DFT results

| crystal | system | functional | remark | result |
|---|---|---|---|---|
| Re ad-cluster of 2 atoms on Ir(111) | lowest-energy isomer identified, without surface reaction | r2SCAN+rVV10 | this method missed its lab check | average adatom–adatom binding energy per atom of the cluster, isolated-adatom reference (positive = attractive) 0.34 eV; binding energy of one atom to the rest of the adsorbed cluster, relative to an isolated adatom (positive if bound) 0.69 eV; excess energy per atom relative to the bulk metal 2.07 eV; average binding energy per atom of the supported cluster, free-atom reference (positive = bound) 5.89 eV |
| Co 3-mer on Si(111) with a complete CH3 termination of one CH3 on every top Si atom | lowest-energy isomer identified, without surface reaction | DFT (PBEsol) | the same calculation in r2SCAN+rVV10 missed its lab check; may include a change of the surface itself; an atom lies within the surface; the lowest form lies wholly beneath the top layer; the flat form isn't level | average adatom–adatom binding energy per atom of the cluster, isolated-adatom reference (positive = attractive) 0.48 eV; binding energy of one atom to the rest of the adsorbed cluster, relative to an isolated adatom (positive if bound) 0.97 eV; excess energy per atom relative to the bulk metal 0.70 eV |
| Al_4 supported on non-terminated Ge(100) with a p(2×2) buckled-dimer structure | lowest-energy isomer identified, without surface reaction | rev-vdW-DF2 | the same calculation in r2SCAN+rVV10 missed its lab check; the intact adatom is only metastable | average adatom–adatom binding energy per atom of the cluster, isolated-adatom reference (positive = attractive) 0.48 eV |
| Mn_5/SiO2(101) (α-cristobalite, 2.4 OSiMe3 nm⁻², 2.4 OH nm⁻²) | lowest-energy isomer identified, without surface reaction | r2SCAN+rVV10 | this method missed its lab check; an atom lies within the surface; may include a change of the surface itself; includes the cost of raising sunken adatoms to the surface; rests on an intact structure that is metastable against reacting with the surface | average adatom–adatom binding energy per atom of the cluster, isolated-adatom reference (positive = attractive) 1.05 eV; binding energy of one atom to the rest of the adsorbed cluster, relative to an isolated adatom (positive if bound) 1.78 eV |
| aluminum cluster (n = 3) on a monolayer MoSe2 support | lowest-energy isomer identified, without surface reaction | r2SCAN+rVV10 | this method missed its lab check | average adatom–adatom binding energy per atom of the cluster, isolated-adatom reference (positive = attractive) 0.47 eV; binding energy of one atom to the rest of the adsorbed cluster, relative to an isolated adatom (positive if bound) 1.02 eV; excess energy per atom relative to the bulk metal 1.89 eV; average binding energy per atom of the supported cluster, free-atom reference (positive = bound) 1.85 eV |
| Re2 cluster adsorbed on clean GaAs(110) | lowest-energy isomer identified, without surface reaction | rev-vdW-DF2 | the same calculation in r2SCAN+rVV10 missed its lab check; may include a change of the surface itself; an atom lies within the surface; rests on an intact structure that is metastable against reacting with the surface; the flat form isn't level | average adatom–adatom binding energy per atom of the cluster, isolated-adatom reference (positive = attractive) 0.84 eV; binding energy of one atom to the rest of the adsorbed cluster, relative to an isolated adatom (positive if bound) 1.68 eV; excess energy per atom relative to the bulk metal 3.24 eV; average binding energy per atom of the supported cluster, free-atom reference (positive = bound) 4.84 eV |
| Ta2 adsorbed on single-layer 1T-SnS2 | most stable structure found, including reactions with the surface | HSE06+D3(BJ)//r2SCAN+rVV10 | the same calculation in r2SCAN+rVV10 missed its lab check; it reacts with the surface, and a lower structure may well be missing; the program warned about an electronic state | average adatom–adatom binding energy per atom of the cluster, isolated-adatom reference (positive = attractive) 0.83 eV |
| supported Zn_4 cluster on SiC(0001) (4H polytype, one terminal H on every top Si site) | lowest-energy isomer identified, without surface reaction | HSE06+D3(BJ)//r2SCAN+rVV10 | the same calculation in r2SCAN+rVV10 missed its lab check; a larger cell may hold a lower, longer shape | average adatom–adatom binding energy per atom of the cluster, isolated-adatom reference (positive = attractive) 0.13 eV; average binding energy per atom of the supported cluster, free-atom reference (positive = bound) 0.36 eV; fragmentation energy into adsorbed clusters of 2 and 2 atoms 0.30 eV |
| a 6-atom Mn cluster on bare MgO(100) | lowest form found, unreacted with the surface | HSE06+D3(BJ)//r2SCAN+rVV10 | the same calculation in r2SCAN+rVV10 missed its lab check | average adatom–adatom binding energy per atom of the cluster, isolated-adatom reference (positive = attractive) 0.63 eV; average binding energy per atom of the supported cluster, free-atom reference (positive = bound) 1.52 eV; fragmentation energy into adsorbed clusters of 4 and 2 atoms 1.37 eV |
| iron cluster (n = 4) on a monolayer WS2 support | lowest-energy isomer identified, without surface reaction | DFT (PBEsol) | the same calculation in r2SCAN+rVV10 missed its lab check | average adatom–adatom binding energy per atom of the cluster, isolated-adatom reference (positive = attractive) 0.86 eV; excess energy per atom relative to the bulk metal 2.23 eV; average binding energy per atom of the supported cluster, free-atom reference (positive = bound) 3.43 eV |
| In_4/NH-TiN(111) (full NH layer on the next N sites) | lowest-energy isomer identified, without surface reaction | RPBE | the same calculation in r2SCAN+rVV10 missed its lab check; an idealized termination | average adatom–adatom binding energy per atom of the cluster, isolated-adatom reference (positive = attractive) -0.21 eV; binding energy of one atom to the rest of the adsorbed cluster, relative to an isolated adatom (positive if bound) -0.30 eV; average binding energy per atom of the supported cluster, free-atom reference (positive = bound) 0.97 eV; fragmentation energy into adsorbed clusters of 2 and 2 atoms -0.30 eV |
| Co4 cluster adsorbed on clean AlN(10-10) | lowest-energy isomer identified, without surface reaction | r2SCAN+rVV10 | this method missed its lab check | average adatom–adatom binding energy per atom of the cluster, isolated-adatom reference (positive = attractive) 0.70 eV; binding energy of one atom to the rest of the adsorbed cluster, relative to an isolated adatom (positive if bound) 0.91 eV; average binding energy per atom of the supported cluster, free-atom reference (positive = bound) 3.42 eV; fragmentation energy into adsorbed clusters of 2 and 2 atoms 0.76 eV |
| Re ad-cluster of 3 atoms on Pt(111) | lowest-energy isomer identified, without surface reaction | RPBE | the same calculation in r2SCAN+rVV10 missed its lab check | average adatom–adatom binding energy per atom of the cluster, isolated-adatom reference (positive = attractive) 0.75 eV; binding energy of one atom to the rest of the adsorbed cluster, relative to an isolated adatom (positive if bound) 1.40 eV; excess energy per atom relative to the bulk metal 1.78 eV; average binding energy per atom of the supported cluster, free-atom reference (positive = bound) 5.27 eV |
| Sb2 cluster adsorbed on clean TaC(100) | lowest-energy isomer identified, without surface reaction | RPBE | the same calculation in r2SCAN+rVV10 missed its lab check; the flat form may be barely stable, or a saddle | average adatom–adatom binding energy per atom of the cluster, isolated-adatom reference (positive = attractive) -0.40 eV; binding energy of one atom to the rest of the adsorbed cluster, relative to an isolated adatom (positive if bound) -0.79 eV; average binding energy per atom of the supported cluster, free-atom reference (positive = bound) 2.22 eV |
| a 6-atom Co cluster on β-Si3N4(10-10) with 4.5 NH2 and 4.5 NH per nm² | lowest form found, unreacted with the surface | r2SCAN+rVV10 | this method missed its lab check; may include a change of the surface itself; an atom lies within the surface | average adatom–adatom binding energy per atom of the cluster, isolated-adatom reference (positive = attractive) 1.53 eV |
| Re_2 on monolayer h-BN | lowest-energy isomer identified, without surface reaction | rev-vdW-DF2 | the same calculation in r2SCAN+rVV10 missed its lab check | average adatom–adatom binding energy per atom of the cluster, isolated-adatom reference (positive = attractive) 2.26 eV; binding energy of one atom to the rest of the adsorbed cluster, relative to an isolated adatom (positive if bound) 4.51 eV; excess energy per atom relative to the bulk metal 5.63 eV; average binding energy per atom of the supported cluster, free-atom reference (positive = bound) 2.45 eV |